The N self-interstitial paired with Al replacing Ga in wurtzite GaN (charge +2, spin 1/2, about C1 symmetry, nucleus: N with 1 N at 1.18 Å and 2 Ga at 2.06 to 2.12 Å, 1.18 Å from the atom with the most spin) was studied in PBEsol on HSE06 geometries, where its a_iso(¹⁴N) equals 1.34 MHz, its axial part b of the ¹⁴N hyperfine interaction (A∥ = a_iso + 2b) equals 14.8 MHz, its ¹⁴N nuclear quadrupole coupling constant equals 3.72 MHz and its Voronoi spin population of the atom equals 0.262 electrons.

Si on N's site in wurtzite AlN (space group P63mc) (charge +1, spin 1, about Cs symmetry, nucleus: N with 4 Al at 1.88 to 1.91 Å, 3.25 Å from the atom with the most spin) was studied in PBEsol on HSE06 geometries, where its a_iso(¹⁴N) equals 3.17 MHz, its axial part b of the ¹⁴N hyperfine interaction (A∥ = a_iso + 2b) equals 1.17 MHz, its ¹⁴N nuclear quadrupole coupling constant equals 0.31 MHz and its Voronoi spin population of the atom equals 0.047 electrons.

Within DD-PBE0 on HSE06 geometries, Mg on Si's site next to a vacancy of N in beta-Si3N4 (space group P63/m) (charge -2, spin 1/2, on the N site with 3 Si at a mean 1.73 Å, about Cs symmetry, nucleus: N with 3 Si at 1.72 to 1.78 Å, 4.5 Å from the atom with the most spin) is found to have an a_iso(¹⁴N) of 37.1 MHz, an axial part b of the ¹⁴N hyperfine interaction (A∥ = a_iso + 2b) of 3.92 MHz, a ¹⁴N nuclear quadrupole coupling constant of -2.23 MHz and a Voronoi spin population of the atom of 0.084 electrons.

The B self-interstitial in c-BN (charge +2, spin 1/2, about C3v symmetry, nucleus: N with 4 B at 1.50 to 1.59 Å, 2.49 Å from the atom with the most spin, mean of 3 alike) was studied in DD-PBE0 on HSE06 geometries (remark: this charge is never the stable one), where its a_iso(¹⁴N) equals 9.43 MHz, its axial part b of the ¹⁴N hyperfine interaction (A∥ = a_iso + 2b) equals 1.33 MHz, its ¹⁴N nuclear quadrupole coupling constant equals 0.46 MHz and its Voronoi spin population of the atom equals 0.023 electrons.

Al on Ga's site next to N on O's site in InGaZnO4 (space group P2/m) (Ga and Zn ordered in rows, charge +2, spin 1/2, on the O site with 2 Ga and 2 Zn at a mean 1.99 Å, about Cs symmetry, nucleus: N with 1 O at 1.37 Å, 1 Al at 1.85 Å and 2 Zn at 2.11 to 2.12 Å, part of the defect and with the most spin) was studied in DFT-HSE06, where its a_iso(¹⁴N) equals 18.0 MHz, its axial part b of the ¹⁴N hyperfine interaction (A∥ = a_iso + 2b) equals 28.2 MHz, its ¹⁴N nuclear quadrupole coupling constant equals -6.44 MHz, its η equals 0.62, its Voronoi spin population of the atom equals 0.520 electrons and its s-projected spin magnetization within the atom's PAW sphere equals 0.013 electrons.

A vacancy of O in Si2N2O (space group Cmc21) (charge -1, spin 1/2, about C1 symmetry, nucleus: N with 3 Si at 1.71 to 1.84 Å, 1.84 Å from the atom with the most spin) was studied in DFT-HSE06, where its a_iso(¹⁴N) equals 29.4 MHz, its axial part b of the ¹⁴N hyperfine interaction (A∥ = a_iso + 2b) equals 1.20 MHz, its ¹⁴N nuclear quadrupole coupling constant equals -2.29 MHz, its η equals 0.23, its Voronoi spin population of the atom equals 0.040 electrons and its s-projected spin magnetization within the atom's PAW sphere equals 0.009 electrons.